Calculations on the (0001) surface plane of intermetallic MoPb₂ (P6₂22) (t_film = 5.0 Å) with PW91 yield a vacuum work function of 3.60 eV.
Calculations on the (11-20) surface of CoAuAl3 (P3m1) (6.1 Å film) with DFT-PBE yield a vacuum work function of 4.44 eV.
Experiment gives TiN (Fm-3m) a work function of 3.74 eV. With DFT-PBE, we obtain for the (001) surface of rock-salt TiN (Fm-3m) (10.6 Å film) a vacuum work function of 2.87 eV.
With DFT-PBE, we obtain for a slab cut parallel to the (101) plane of Hg (about 12 Å thick, with zinc in place of the outermost mercury) a vacuum work function of 3.30 eV.
Calculations on the (11-20) surface plane of AlB₂P₃ (P3m1) (t_film = 5.1 Å) with DFT-PBEsol yield a vacuum work function of 5.36 eV.
With revPBE, we obtain for the (10-10) surface plane of intermetallic WAl₅ (P6₃22) (t_film = 4.2 Å) a vacuum work function of 4.15 eV.
As measured, Te (P3121) has a work function of 4.73 eV (thermal work function). With hybrid DFT (HSE06), we obtain for the (0001) surface of trigonal Te (P3121) (10.0 Å film) a vacuum work function of 4.66 eV.
Calculations on the (110) surface plane of intermetallic TiRuNiAl (P4mm) (t_film = 8.6 Å) with DFT-PBE yield a vacuum work function of 4.62 eV.
With DFT-PBEsol, we obtain for the (001) surface plane of lithium nickel oxide LiNiO₂ (I4₁/amd) (t_film = 8.3 Å) a vacuum work function of 5.01 eV.
Calculations on the (11-20) surface plane of intermetallic BiPd (P6₃/mmc) (t_film = 4.3 Å) with DFT-PBE yield a vacuum work function of 3.74 eV.
With DFT-PBE, we obtain for the (10-10) surface of TaNb2N3 (R32) (4.4 Å film) a vacuum work function of 3.92 eV.
With DFT (r2SCAN), we obtain for the (110) surface plane of CsCl-type RuTi (t_film = 8.7 Å) a vacuum work function of 4.65 eV.
Calculations on the (001) surface plane of intermetallic PbBi (Fm-3m) (t_film = 6.4 Å) with DFT (LDA) yield a vacuum work function of 4.54 eV.
With PW91, we obtain for the (100) surface of Si3C (Pmn21) (8.4 Å film) a vacuum work function of 4.88 eV.
With PBE+rVV10L, we obtain for a slab cut parallel to the (110) plane of intermetallic NaBi (roughly 12 Å in thickness, a {100} face of the cubic parent, outermost sodium substituted with silver) a vacuum work function of 4.47 eV.
With rVV10, we obtain for a free-standing 2D crystal of zirconium tin selenide ZrSnSe₄ (P2/m) (2-layer stack) a vacuum work function of 5.94 eV.
With DFT-PBE, we obtain for the (0001) surface plane of intermetallic Fe₃Co₂ (R-3m) (t_film = 4.1 Å) a vacuum work function of 4.38 eV.
Measurements on Cu (Fm-3m) find a work function of 4.46 eV (polycrystal, contact potential). With PBEsol+D3(BJ), we obtain for the (10-11) surface plane of hcp Cu (t_film = 7.9 Å) a vacuum work function of 4.74 eV.
With DFT-PBEsol, we obtain for the (101) surface of AgAu (P4/mmm) (14.1 Å film) a vacuum work function of 4.92 eV.
With DFT-PBEsol, we obtain for the (10-10) surface plane of zirconium vanadium nitride Zr₂VN₃ (P-3m1) (t_film = 8.1 Å) (remark: doubtful) a vacuum work function of 3.39 eV.
Calculations on the (11-20) surface of Au2AgSn (P-6m2) (4.2 Å film) with rev-vdW-DF2 yield a vacuum work function of 4.64 eV.
With optB88-vdW, we obtain for the (10-10) surface of MgYAg (P-62m) (13.1 Å film) a vacuum work function of 2.72 eV.
With RPBE, we obtain for a slab cut parallel to the (110) plane of niobium carbide NbC (thickness: approx. 13 Å) a vacuum work function of 3.70 eV.
In the lab, SnSe (Pnma) shows a work function of 3.9 eV. With hybrid DFT (HSE06), we obtain for the (110) surface plane of rock-salt SnSe (Fm-3m) (t_film = 19.2 Å) (remark: doubtful: the step to a band edge, which was taken from another method's bands, may not hold here) a vacuum work function of 4.29 eV.